Calculated properties

Task: estimate the DFT-PBEsol result for Lu2Si2O7 [Fd-3m].
Answer: elastic stiffness constant C44 138.6 GPa, VRH Poisson's ratio 0.250, aggregate compressional wave velocity VP 7.415 km s⁻¹, isotropic aggregate VS 4.280 km s⁻¹ and ΘD (elastic) 661.9 K

Q: What does SevenNet-l3i5 (machine-learned potential) give for PdNiGaAl [P4mm] (remark: doubtful: it relaxed to a cell whose proportions differ from the given one's by over 8%)?
A: The elastic stiffness constant C44 is 39.09 GPa, the VRH Poisson's ratio is 0.409, the aggregate compressional wave velocity VP is 4.716 km s⁻¹, the isotropic aggregate VS is 1.854 km s⁻¹ and the ΘD (elastic) is 261.9 K.

Task: estimate the GFN1-xTB (tight binding) result for ordered BeSe0.25Te0.75 [P-4m2].
Answer: elastic stiffness constant C44 75.53 GPa, VRH Poisson's ratio 0.219, aggregate compressional wave velocity VP 5.720 km s⁻¹, isotropic aggregate VS 3.430 km s⁻¹ and ΘD (elastic) 413.6 K

Q: What does PET-OMat-S (machine-learned potential) give for ZnTl2 [I4/mcm]?
A: The elastic stiffness constant C44 is 9.03 GPa, the VRH Poisson's ratio is 0.359, the aggregate compressional wave velocity VP is 2.057 km s⁻¹, the isotropic aggregate VS is 0.964 km s⁻¹ and the ΘD (elastic) is 109.0 K.

Task: estimate the PET-MAD-S 1.6 (machine-learned potential) result for SrMg2PAs [P3m1].
Answer: elastic stiffness constant C44 44.37 GPa, VRH Poisson's ratio 0.176, aggregate compressional wave velocity VP 5.636 km s⁻¹, isotropic aggregate VS 3.535 km s⁻¹ and ΘD (elastic) 401.1 K

Task: estimate the PET-MAD-S 1.6 (machine-learned potential) result for InGa4P4Sb [R3m].
Answer: elastic stiffness constant C44 33.00 GPa, VRH Poisson's ratio 0.263, estimated Vickers hardness (empirical correlation) 5.804 GPa, aggregate compressional wave velocity VP 5.078 km s⁻¹, isotropic aggregate VS 2.879 km s⁻¹ and ΘD (elastic) 335.6 K

Q: What does SevenNet-0 (machine-learned potential) give for NbRh2Cu [P4/mmm]?
A: The elastic stiffness constant C44 is 58.06 GPa, the VRH Poisson's ratio is 0.398, the aggregate compressional wave velocity VP is 5.312 km s⁻¹, the isotropic aggregate VS is 2.189 km s⁻¹ and the ΘD (elastic) is 301.3 K.

Task: estimate the PET-OMat-S (machine-learned potential) result for Mg2Zr2Li [I4/mmm] (remark: doubtful: it relaxed to a cell whose proportions differ from the given one's by over 8%).
Answer: elastic stiffness constant C44 45.66 GPa, VRH Poisson's ratio 0.286, aggregate compressional wave velocity VP 4.882 km s⁻¹, isotropic aggregate VS 2.672 km s⁻¹ and ΘD (elastic) 321.4 K

Task: estimate the MACE-MPA-0 (machine-learned potential) result for HfTiNS [P6_3mc].
Answer: elastic stiffness constant C44 93.04 GPa, VRH Poisson's ratio 0.246, aggregate compressional wave velocity VP 5.570 km s⁻¹, isotropic aggregate VS 3.233 km s⁻¹ and ΘD (elastic) 450.4 K

Task: estimate the PET-OMAD-S (machine-learned potential) result for HfZrCN [P4/mmm].
Answer: elastic stiffness constant C44 130.4 GPa, VRH Poisson's ratio 0.223, aggregate compressional wave velocity VP 6.645 km s⁻¹, isotropic aggregate VS 3.968 km s⁻¹ and ΘD (elastic) 571.0 K

Q: What does SevenNet-0 (machine-learned potential) give for CaTi2Ir3 [P4/mmm]?
A: The elastic stiffness constant C44 is 25.71 GPa, the VRH Poisson's ratio is 0.396, the aggregate compressional wave velocity VP is 3.978 km s⁻¹, the isotropic aggregate VS is 1.651 km s⁻¹ and the ΘD (elastic) is 216.7 K.

Q: What does SevenNet-l3i5 (machine-learned potential) give for CsRbK2OI2 [I4mm]?
A: The elastic stiffness constant C44 is 0.79 GPa and the VRH Poisson's ratio is 0.366.

Task: estimate the SevenNet-0 (machine-learned potential) result for Ba3HfTi2O9 [P-3m1].
Answer: elastic stiffness constant C44 93.70 GPa, VRH Poisson's ratio 0.249, aggregate compressional wave velocity VP 6.568 km s⁻¹, isotropic aggregate VS 3.798 km s⁻¹ and ΘD (elastic) 525.0 K

Task: estimate the BLYP result for LiNbIrIn [F-43m].
Answer: elastic stiffness constant C44 77.53 GPa, VRH Poisson's ratio 0.322, aggregate compressional wave velocity VP 4.699 km s⁻¹, isotropic aggregate VS 2.405 km s⁻¹ and ΘD (elastic) 313.1 K

Task: estimate the PET-OMat-S+D3(BJ) (machine-learned potential) result for Ga3B2As4Sb [R3m].
Answer: elastic stiffness constant C44 42.45 GPa, VRH Poisson's ratio 0.254, estimated Vickers hardness (empirical correlation) 7.231 GPa, aggregate compressional wave velocity VP 5.180 km s⁻¹, isotropic aggregate VS 2.974 km s⁻¹ and ΘD (elastic) 362.3 K

Q: What does MACE-MPA-0 (machine-learned potential) give for Y2SbO2 [I4/mmm]?
A: The elastic stiffness constant C44 is 21.23 GPa, the VRH Poisson's ratio is 0.346, the aggregate compressional wave velocity VP is 4.851 km s⁻¹, the isotropic aggregate VS is 2.354 km s⁻¹ and the ΘD (elastic) is 290.7 K.

Task: estimate the PET-OMat-S (machine-learned potential) result for CaAuLiGe2 [I-4m2].
Answer: elastic stiffness constant C44 39.30 GPa, VRH Poisson's ratio 0.279, aggregate compressional wave velocity VP 3.985 km s⁻¹, isotropic aggregate VS 2.206 km s⁻¹ and ΘD (elastic) 270.1 K

Q: What does DFT-PBEsol give for In3Al3P2Sb4 [P3m1]?
A: The elastic stiffness constant C44 is 23.32 GPa, the VRH Poisson's ratio is 0.291, the estimated Vickers hardness (empirical correlation) is 3.931 GPa, the aggregate compressional wave velocity VP is 4.333 km s⁻¹, the isotropic aggregate VS is 2.352 km s⁻¹ and the ΘD (elastic) is 255.3 K.

Q: What does PET-OMat-S (machine-learned potential) give for K2Na2SSe [P4mm]?
A: The elastic stiffness constant C44 is 11.79 GPa, the VRH Poisson's ratio is 0.256, the aggregate compressional wave velocity VP is 4.051 km s⁻¹, the isotropic aggregate VS is 2.320 km s⁻¹ and the ΘD (elastic) is 252.2 K.

Task: estimate the PET-OMAD-S (machine-learned potential) result for Ga2AlB2Sb5 [R3m].
Answer: elastic stiffness constant C44 27.73 GPa, VRH Poisson's ratio 0.281, estimated Vickers hardness (empirical correlation) 4.861 GPa, aggregate compressional wave velocity VP 4.385 km s⁻¹, isotropic aggregate VS 2.419 km s⁻¹ and ΘD (elastic) 278.0 K

Q: What does PET-OMAD-S (machine-learned potential) give for Ga4Al2BSb7 [R3m]?
A: The elastic stiffness constant C44 is 25.16 GPa, the VRH Poisson's ratio is 0.273, the estimated Vickers hardness (empirical correlation) is 4.291 GPa, the aggregate compressional wave velocity VP is 4.168 km s⁻¹, the isotropic aggregate VS is 2.328 km s⁻¹ and the ΘD (elastic) is 257.0 K.

Q: What does PET-MAD-S 1.6 (machine-learned potential) give for NbRu5Si4 [P4/mmm]?
A: The elastic stiffness constant C44 is 83.69 GPa, the VRH Poisson's ratio is 0.304, the aggregate compressional wave velocity VP is 6.275 km s⁻¹, the isotropic aggregate VS is 3.327 km s⁻¹ and the ΘD (elastic) is 470.3 K.

Q: What does PET-MAD-S 1.6 (machine-learned potential) give for Mg3CuZn2 [P4/mmm] (remark: doubtful: it relaxed to a cell whose proportions differ from the given one's by over 8%)?
A: The elastic stiffness constant C44 is 61.91 GPa and the VRH Poisson's ratio is 0.280.

Q: What does N12 give for SrCaAuP [F-43m]?
A: The elastic stiffness constant C44 is 22.28 GPa, the VRH Poisson's ratio is 0.253, the aggregate compressional wave velocity VP is 3.865 km s⁻¹, the isotropic aggregate VS is 2.223 km s⁻¹ and the ΘD (elastic) is 255.7 K.

Task: estimate the PET-MAD-S 1.6 (machine-learned potential) result for Ga7P2Bi3Sb2 [R3m].
Answer: elastic stiffness constant C44 29.13 GPa, VRH Poisson's ratio 0.248, aggregate compressional wave velocity VP 3.860 km s⁻¹, isotropic aggregate VS 2.234 km s⁻¹ and ΘD (elastic) 244.3 K

Q: What does SevenNet-l3i5 (machine-learned potential) give for Al4NP2Sb [P-4m2]?
A: The elastic stiffness constant C44 is 37.96 GPa, the VRH Poisson's ratio is 0.327, the estimated Vickers hardness (empirical correlation) is 4.577 GPa, the aggregate compressional wave velocity VP is 5.976 km s⁻¹, the isotropic aggregate VS is 3.028 km s⁻¹ and the ΘD (elastic) is 377.4 K.

Q: What does PET-OMat-S (machine-learned potential) give for LaCoP [I41md]?
A: The elastic stiffness constant C44 is 42.27 GPa, the VRH Poisson's ratio is 0.326, the aggregate compressional wave velocity VP is 4.863 km s⁻¹, the isotropic aggregate VS is 2.474 km s⁻¹ and the ΘD (elastic) is 309.6 K.

Task: estimate the DFT-PBEsol result for Pb4PtS4Se [R-3m].
Answer: elastic stiffness constant C44 43.30 GPa, VRH Poisson's ratio 0.405, aggregate compressional wave velocity VP 3.219 km s⁻¹, isotropic aggregate VS 1.285 km s⁻¹ and ΘD (elastic) 151.2 K

Q: What does PET-OMat-S+D3(BJ) (machine-learned potential) give for LiCd2AlS4 [I-42m]?
A: The elastic stiffness constant C44 is 28.17 GPa, the VRH Poisson's ratio is 0.338, the aggregate compressional wave velocity VP is 4.625 km s⁻¹, the isotropic aggregate VS is 2.287 km s⁻¹ and the ΘD (elastic) is 272.5 K.

Task: estimate the SevenNet-0 (machine-learned potential) result for NaYIn2I6 [R3].
Answer: elastic stiffness constant C44 4.96 GPa, VRH Poisson's ratio 0.348, aggregate compressional wave velocity VP 2.104 km s⁻¹, isotropic aggregate VS 1.016 km s⁻¹ and ΘD (elastic) 95.87 K

Task: estimate the PET-OMAD-S (machine-learned potential) result for ordered Hf0.5Zr1.5P [I4mm].
Answer: elastic stiffness constant C44 69.28 GPa, VRH Poisson's ratio 0.312, aggregate compressional wave velocity VP 5.279 km s⁻¹, isotropic aggregate VS 2.758 km s⁻¹ and ΘD (elastic) 351.9 K

Q: What does PET-OMat-S (machine-learned potential) give for KCdP [P-6m2]?
A: The elastic stiffness constant C44 is 9.04 GPa, the VRH Poisson's ratio is 0.248, the aggregate compressional wave velocity VP is 3.863 km s⁻¹, the isotropic aggregate VS is 2.237 km s⁻¹ and the ΘD (elastic) is 240.0 K.